Computed values

Task: estimate the r2SCAN+rVV10 result for the ligand transfer F* + B(CH3)3 → CH3* + BF(CH3)2, which hands CH3 to a top Zn atom (originally bonded to 4 F and 1 O) on (10-10) surface of fluorinated wurtzite-type ZnO, 11.9 F atoms/nm² (1.34 nm² surface cell) (remark: the surface is metastable, as it has a lower form).
Answer: length of the newly formed C-Zn bond in the product 2.13 Å